Computed values

Formula	Symmetry	System	Functional	Remark	Result
HfTiCu	I4mm	+1.5% uniaxial strain along [100]	DFT (PBEsol)	-	atomic volume 16.5 A^3/atom
Al2InP2Sb	No. 119	-	DFT (r2SCAN)	-	ΔHf -0.43 eV atom⁻¹
Al2Ga3N3As2	No. 160	-	DFT (LDA)	doubtful: it includes the strain energy of another functional's geometry	ΔHf -0.48 eV atom⁻¹
HfSc2P2	No. 71	-	DFT (PBEsol)	-	atomic volume 19.9 A^3/atom
In3Ga4P4As3	R3m	-	hybrid DFT (HSE06)	-	computed lowest direct bandgap 0.913 eV
Sn2Rh	No. 140	-	DFT (LDA)	-	density of electronic states g(E) within roughly 0.4 eV on either side of the Fermi level 0.396 states/eV per atom
C11b molybdenum digermanide	-	+4.5% [001]/[100] shear strain	hybrid DFT (HSE06)	without LO-TO splitting	highest optical phonon frequency at Γ 281 cm-1
RuMo	No. 221	-	DFT (r2SCAN)	-	ρ 10.91 g/cm3; nearest-neighbor distance averaged over all atoms 2.690 Å; lattice constant a 3.107 Å; mean distance between the molybdenum site and the 8 closest atoms 2.690 Å
Al6InN7	No. 160	-	DFT (r2SCAN)	-	computed lowest direct bandgap 1.777 eV
TeO3 (tellurium trioxide)	No. 167	under uniaxial strain of +3% in the [0001] direction, other dimensions fixed	DFT (r2SCAN)	without LO-TO splitting	highest optical phonon frequency at Γ 816 cm-1
Ag3PS4 (silver thiophosphate)	No. 121	-	DFT (PBEsol)	without LO-TO splitting	highest optical phonon frequency at Γ 477 cm-1
HgAg2GeS4	No. 121	under biaxial strain of -1% in the (001) plane	hybrid DFT (HSE06)	-	computed lowest direct bandgap 1.317 eV; E(ε) − E(0) 0.889 meV per atom; direction-averaged in-plane stress σip (positive for tension) -0.616 GPa
SnMgPb2Te4	No. 166	-	DFT (PBEsol)	-	θD from elastic constants 197.1 K
CoW2Mo	No. 40	-	DFT (r2SCAN)	-	net spin moment 0.56 Bohr magnetons per atom
NiIr5	No. 123	-	DFT (r2SCAN)	-	atomic volume 13.6 A^3/atom
CuSiO3 (copper metasilicate)	No. 51	uniaxially strained by -1.5% along [010]	r2SCAN+D3(BJ)	not the ground state	largest Si–ligand distance in the first coordination shell 1.653 Å; mean transverse normal strain 0.379 %
In5AlSbAs5	No. 1	-	hybrid DFT (HSE06)	-	computed band gap 0.56 eV
CsKSbH	P3m1	-	DFT (LDA)	-	harmonic mean of the directional hole effective masses 1.122 m_e
LaMgNS	No. 123	-	DFT (PBEsol)	doubtful: the gap is so narrow that the bands may be inverted	harmonic mean of the directional hole effective masses 0.474 m_e
BeZn2Te3	P3m1	at 1 GPa	DFT (PBEsol)	-	atomic volume 25.5 A^3/atom
K2BaMo2O8	R-3m	-	DFT (PBEsol)	-	isotropic shear modulus μ (Hill approximation) 14.11 GPa; VRH Young's modulus 37.60 GPa; elastic modulus C11 51.21 GPa; elastic modulus C12 25.73 GPa; elastic modulus C13 26.75 GPa
Zn4Si	Cmmm	-	hybrid DFT (HSE06)	-	computed band gap 0.00 eV
CdHOBr	No. 186	under biaxial strain of +4.5% in the (0001) plane	DFT (PBEsol)	-	static k value 11.4
YScTe	P4/nmm	-	MACE-MPA-0 (machine-learned potential)	-	B0 68 GPa